Formula & Space group & Theory & Total magnetic moment per atom [μ_B/atom] \\
\hline
Ti4Ni2O & Fd-3m & r2SCAN & 0.45 \\
Hf2Ta3Ge4 & P21/c & r2SCAN & 0.00 \\
orthorhombic TiAsTe & #71 & r2SCAN+rVV10 & 0.00 \\
orthorhombic CdTiO3 & #33 & HSE06 & 0.00 \\